Simulation summary

Formula, System, Theory, Remark, "Ionisation energy minus that of the adsorbate-free film (taken from the bulk valence band edge, mean of both sides) [eV]"
a free-standing (100) film of 6 cation layers cut from antipolar orthorhombic (Pbca) HfO2, "indexed on a 10.0 × 5.2 × 5.0 Å cell, with 2 HF taken up on each face per 26 Å² cell", r2SCAN+rVV10, not checked against measurements; the bare film is only metastable; sensitive to the arrangement of H, 0.13
"free-standing Al₂O₃(001) (θ parent phase, C2/m, thickness of 6 cation layers)", "indices based on a 11.8 × 2.9 × 5.6 Å unit cell, 2×1 supercell, coverage of 1 H₂O per 34 Å² on each side", one-shot HSE06 on r2SCAN+rVV10 orbitals and geometries, not checked against measurements; sensitive to the arrangement of H, -3.13